3C-silicon carbide in F4̄3m, Ni_Si center, 3C polytype, charge -1, spin 3/2, about Td symmetry, nucleus: Si with 4 C at 1.88 to 1.89 Å, 6.16 Å from the atom with the most spin, mean of 12 alike; PBEsol on HSE06 geometries (remark: the isotropic part lacks core polarization); isotropic ²⁹Si hyperfine coupling a -0.44 MHz; axial ²⁹Si hyperfine coupling b (A∥ = a + 2b) -0.24 MHz